Computed values

Compound	Space group	Functional	Result
InPt2Sr8	No. 12	r²SCAN	D(EF) with spin-orbit interaction 0.81 per eV per atom
C13H17ClN4O4	No. 4	r2SCAN+rVV10	average Bader volume of C 7.5 Å3; average Bader volume of H 5.7 Å3; average Bader volume of O 15.9 Å3; average Bader volume of N 12.4 Å3; average Bader volume of Cl 31.0 Å3
Mg3Te2O6Br2	No. 12	r2SCAN+rVV10	m*e (∥ layers) 0.68 m₀; electron effective mass for density of states calculations 1.3 m₀; effective DOS Nc (T = 300 K) 3.8e+19 per cm³; spacing of the two lowest CBs 0.83 eV; hole effective mass mp* 3.8 m₀; in-plane mh* 4.2 m₀
C18H15Cl2NO3	No. 2	r2SCAN+rVV10	electric field gradient Vzz at N -8.11 ×10²¹ V/m²; EFG asymmetry (N) 0.03; absolute value of eQV_zz/h at the nitrogen nucleus 4.01 MHz; highest N NQR frequency 3.04 MHz
SnCuYS3	No. 40	r²SCAN	energy separation between the two highest valence bands 0.01 eV
Zn4AuLa5	No. 123	r²SCAN	number of 3d electrons per zinc atom in filled states 9.9; normalized first moment of the occupied Zn 3d projected density of states about EF -7.17 eV
K6Na2MnW6O24·12H2O	No. 166	r2SCAN+U	valence band effective density of states Nv at room temperature 2.1e+20 per cm³; splitting between the top valence band and the next same-spin band 0.14 eV; energy distance to the opposite-spin VBM 0.08 eV
Ti3Mn3SiAs2	P-62m	r²SCAN	incompressibility 124 GPa